Calculated properties

DFT-r2SCAN run on Li2CaSiO4 in I-42m, (100) surface, 10.1 Å film (remark: doubtful: the cell may not be fully relaxed) finished: ionization energy = 7.14 eV
DFT-PBEsol run on LiInS2, (11-20) film, about 8 Å thick (on the ordered crystal's own axes), with Te for the outermost S finished: ionization energy = 5.84 eV